Y3Cu4Sn4 (space group Immm, No. 71) / r²SCAN / imaginary part of the dielectric constant due to interband transitions at 0.5 eV 32 / imaginary part of the dielectric constant due to interband transitions at 0.75 eV 22 / imaginary part of the dielectric constant due to interband transitions at 1 eV 18 / imaginary part of the dielectric constant due to interband transitions at 1.25 eV 17 / imaginary part of the dielectric constant due to interband transitions at 1.5 eV 23 / imaginary part of the dielectric constant due to interband transitions at 2 eV 17
Zr7Co2Pd2 (space group Imm2, No. 44) / r²SCAN / imaginary part of the dielectric constant due to interband transitions at 0.5 eV 95 / imaginary part of the dielectric constant due to interband transitions at 0.75 eV 56 / imaginary part of the dielectric constant due to interband transitions at 1 eV 38 / imaginary part of the dielectric constant due to interband transitions at 1.25 eV 35 / imaginary part of the dielectric constant due to interband transitions at 1.5 eV 31 / imaginary part of the dielectric constant due to interband transitions at 2 eV 22
Ca3Pd7As4 (space group C2/m) / r²SCAN / imaginary part of the dielectric constant due to interband transitions at 3 eV 11 / imaginary part of the dielectric constant due to interband transitions at 5 eV 5.6
Hf6C5 (space group C2/m, No. 12) / r²SCAN / imaginary part of the dielectric constant due to interband transitions at 3 eV 12 / imaginary part of the dielectric constant due to interband transitions at 5 eV 7.3
HfTiC (space group P3m1, No. 156) / r²SCAN / imaginary part of the dielectric constant due to interband transitions at 0.5 eV 31 / imaginary part of the dielectric constant due to interband transitions at 0.75 eV 34 / imaginary part of the dielectric constant due to interband transitions at 1 eV 33 / imaginary part of the dielectric constant due to interband transitions at 1.25 eV 11 / imaginary part of the dielectric constant due to interband transitions at 1.5 eV 16 / imaginary part of the dielectric constant due to interband transitions at 2 eV 9.9
Mg5Pt4Sn (space group P4/mmm, No. 123) / r²SCAN / imaginary part of the dielectric constant due to interband transitions at 3 eV 8.7 / imaginary part of the dielectric constant due to interband transitions at 5 eV 4.7
LaPt3As (space group I4mm, No. 107) / r²SCAN / imaginary part of the dielectric constant due to interband transitions at 3 eV 14 / imaginary part of the dielectric constant due to interband transitions at 5 eV 8.6
ordered AgGa0.5Al0.5 (space group R3m, No. 160) / r²SCAN / imaginary part of the dielectric constant due to interband transitions at 3 eV 9.1 / imaginary part of the dielectric constant due to interband transitions at 5 eV 2.9
Zr2Cu4GaAl (space group P-3m1) / r²SCAN / imaginary part of the dielectric constant due to interband transitions at 3 eV 15 / imaginary part of the dielectric constant due to interband transitions at 5 eV 11
YHfGe (space group I4/mmm, No. 139) / r²SCAN / imaginary part of the dielectric constant due to interband transitions at 3 eV 12 / imaginary part of the dielectric constant due to interband transitions at 5 eV 8.8
LaMgCdGe2 (space group I-4m2, No. 119) / r²SCAN / imaginary part of the dielectric constant due to interband transitions at 3 eV 15 / imaginary part of the dielectric constant due to interband transitions at 5 eV 9.3
CuZn2 (space group C2/m, No. 12) / r²SCAN / imaginary part of the dielectric constant due to interband transitions at 3 eV 20 / imaginary part of the dielectric constant due to interband transitions at 5 eV 4.2
SrSc2Pd9 (space group R-3m, No. 166) / r²SCAN / imaginary part of the dielectric constant due to interband transitions at 3 eV 14 / imaginary part of the dielectric constant due to interband transitions at 5 eV 5.5
AgZn5Al4 (space group C2/m, No. 12) / r²SCAN / imaginary part of the dielectric constant due to interband transitions at 3 eV 13 / imaginary part of the dielectric constant due to interband transitions at 5 eV 2.0
LaCu3Ti4O12 (space group Im-3) / r2SCAN+U / imaginary part of the dielectric constant due to interband transitions at 0.5 eV 0.03 / imaginary part of the dielectric constant due to interband transitions at 0.75 eV 0.79 / imaginary part of the dielectric constant due to interband transitions at 1 eV 1.0 / imaginary part of the dielectric constant due to interband transitions at 1.25 eV 0.98 / imaginary part of the dielectric constant due to interband transitions at 1.5 eV 0.52 / imaginary part of the dielectric constant due to interband transitions at 2 eV 0.77
YMgPd5Si2 (space group P4/mmm, No. 123) / r²SCAN / imaginary part of the dielectric constant due to interband transitions at 0.5 eV 29 / imaginary part of the dielectric constant due to interband transitions at 0.75 eV 25 / imaginary part of the dielectric constant due to interband transitions at 1 eV 33 / imaginary part of the dielectric constant due to interband transitions at 1.25 eV 26 / imaginary part of the dielectric constant due to interband transitions at 1.5 eV 34 / imaginary part of the dielectric constant due to interband transitions at 2 eV 25